Crystal	Symmetry	Functional	Bulk modulus K [GPa]
InGaS2	C2	DFT (PBEsol)	9
Mg2SeTe	P3m1	r2SCAN meta-GGA	43
Ca4TeO3	Pm-3m	DFT (PBEsol)	68
Ca2TiO4	Pbam	DFT (PBEsol)	140
SrCa3Hg2Ge2	P-4m2	MACE-MPA-0 (machine-learned potential)	37
Be5Se2Te3	I-4m2	PET-OMat-S (machine-learned potential)	61
Ca4PAsI2	P2/m	PET-MAD-S 1.6+D3(BJ) (machine-learned potential)	35
Ge3N2O3	Cmcm	DFT (PBEsol)	185